Simulation summary

Task: estimate the PBEsol result for Si: silicon with 2 Si removed, in charge state −1, structure 8369a1.
Answer: E − E_initial -0.52 eV